Q: What does SCAN0 give for monoclinic CuAgCdGeS2Se2 (space group C2) (remark: doubtful: it includes the strain energy of another functional's geometry)?
A: The E_mix (ref. Cu2CdGeS2Se2 and Ag2CdGeS2Se2, both Fmm2) is 2.121 meV per atom.